Simulation summary

r²SCAN gives PtAlO₄ (#109) an average Pt vibrational frequency ωav of 217 cm⁻¹, an average Al vibrational frequency ωav of 384 cm⁻¹ and an average O vibrational frequency ωav of 524 cm⁻¹.